Simulation summary

HSE06 predicts that Zr3Si4C7 (R3m, rhombohedral) has a computed energy band gap of 1.40 eV.

HSE06 gives SrBaAs (I4/mmm, tetragonal) a computed energy band gap of 0.00 eV.

PBEsol gives La3Cu3Sb4 (I-43d, cubic) (biaxial ε∥ = -0.75%, (110) plane) a computed energy band gap of 0.21 eV.

r²SCAN gives GeSnO3 (R3m, rhombohedral) (remark: doubtful: two programs disagree under PBEsol) a computed energy band gap of 1.43 eV.

r²SCAN predicts that SnGeS2 (P4/mmm, tetragonal) has a computed energy band gap of 0.00 eV.

PBE0-1/3 predicts that TiSn3S8 (P3m1, trigonal) (+1% strain applied along the [1-100] axis) has a computed energy band gap of 2.70 eV.

TM predicts that CsSnSbBr6 (P312, trigonal) has a computed energy band gap of 2.60 eV.

r²SCAN predicts that NaAuSe (P63/mmc, hexagonal) has a computed energy band gap of 0.00 eV.

HSE06 gives VMoPtNi (Pmmm, orthorhombic) a computed energy band gap of 0.00 eV.

B3LYP gives Ca2GeS4 (P21/m) (on the lattice of Sr2GeS4) a computed energy band gap of 3.53 eV.

DD-RSH-CAM predicts that C4H4N8 (P21/c) has a computed energy band gap of 4.77 eV.

evGW0@r2SCAN gives C6H8N2 (P21/c, monoclinic) (at 1.5 GPa) a computed energy band gap of 5.39 eV.